Calculated properties

amorphous HfO$_{2}$ surface with an OH density of 6.7 nm⁻², (cyclopentadienyl)tris(dimethylamido)hafnium adsorbed on a full inhibitor layer of octylphosphonic acid (bound by OctPO3H2 + OH* → PC8H17O3* + H* + H2O; 5.0 per nm²), less one molecule per cell,, supercell area of 1.19 nm² by transition-state theory on ωB97M-V//r²SCAN+rVV10 (remark: not checked against measurements; one patch of a glass that a learned potential made; the reference layer relaxed to a lower form; with estimated vibrations) => E$_{a}$(molecular desorption, 250 °C) in the Arrhenius rate law 0.76 eV, log10[k$_{des}$,mol (s⁻¹)] at 150 °C 10.0, log10[k$_{des}$,mol (s⁻¹)] at 250 °C 11.8, log10[k$_{des}$,mol (s⁻¹)] at 350 °C 12.9
bare TiN(100), reaction Mo(cht)(CO)3 → C10H7MoO3* + H* (by C-H scission, on the surface's metal atoms; Mo(cht)(CO)3 = tricarbonyl(cycloheptatriene)molybdenum) at a full inhibitor layer of trimethoxy(propyl)silane (bound by Si(nPr)(OMe)3 → SiC5H13O2* + CH3O*; 1.7 per nm²), 1.78 nm² cell, gas at 10 Pa by transition-state theory on optB88-vdW//r²SCAN+rVV10 (remark: not checked against measurements; an unconfirmed saddle; assumes that the H is carried off; with estimated vibrations) => common logarithm of the net per-site reaction rate in s⁻¹ at 150 °C, competition from other reactions ignored -13.5, common logarithm of the net per-site reaction rate in s⁻¹ at 250 °C, competition from other reactions ignored -11.6, common logarithm of the net per-site reaction rate in s⁻¹ at 350 °C, competition from other reactions ignored -10.2
amorphous SiO$_{2}$ surface with an OH density of 4.1 nm⁻², reaction O-H* + Ru(EtCp)(NC4H4) → O-Ru(EtCp)* + pyrrole (Ru(EtCp)(NC4H4) = (ethylcyclopentadienyl)(pyrrolyl)ruthenium) at a full inhibitor layer of (dimethylamino)trimethylsilane (bound by SiMe3(NMe2) + H* → SiC3H9* + C2H7N; 2.8 per nm²), less one molecule per cell,, at a gas pressure of 10 Pa, in a 1.45 nm² simulation cell by transition-state theory on r²SCAN+rVV10 (remark: not checked against measurements; from a constrained structure, not a true saddle; one patch of a glass that a learned potential made; the slab has a lower form; the top may be a constrained point on the way into the layer; with estimated vibrations) => common logarithm of the net per-site reaction rate in s⁻¹ at 150 °C, competition from other reactions ignored -9.2, common logarithm of the net per-site reaction rate in s⁻¹ at 250 °C, competition from other reactions ignored -6.8, common logarithm of the net per-site reaction rate in s⁻¹ at 350 °C, competition from other reactions ignored -5.6
bare Ru(0001), reaction C7H18NSi* + H2 → SiMe3(NEt2) + H* at a full inhibitor layer of (diethylamino)trimethylsilane (bound by SiMe3(NEt2) → SiC7H18N* + ½ H2; 1.9 per nm²), 1.57 nm² cell by optB88-vdW//r²SCAN+rVV10 (remark: r2SCAN+rVV10 missed its lab check on layers' densities and losses; the saddle covers only part of the step) => transition-state level, with the zero of energy at the separated reactants 0.09 eV, largest local barrier along the path, from an on-path minimum 0.86 eV
pristine W(110), reaction [C4H7O]* + Mo(cht)(CO)3 → [C4H7O]Mo(cht)(CO)2* + CO (Mo(cht)(CO)3 = tricarbonyl(cycloheptatriene)molybdenum) at a full inhibitor layer of butanal (bound by butanal → C4H7O* + ½ H2; 4.0 per nm²), supercell area of 1.48 nm² by optB88-vdW//r²SCAN+rVV10 (remark: not checked against measurements) => energy of the adsorbed products relative to the separated reactants 1.22 eV